Simulation summary

| Crystal | Space group | Theory | Theoretical band gap [eV] |
|---|---|---|---|
| ordered CuGaTe0.5S1.5 | C2 | HSE06 hybrid DFT | 1.80 |